{"compound": "cubic AgNaSe", "space_group": "F-43m", "method": "LDA", "calculated bandgap energy [eV]": 0.00}
{"compound": "triclinic AuO8RbSe2", "space_group": "P-1", "method": "GGA-PBEsol", "remark": "without LO-TO splitting", "maximum zone-center phonon frequency (no LO-TO splitting) [cm-1]": 943}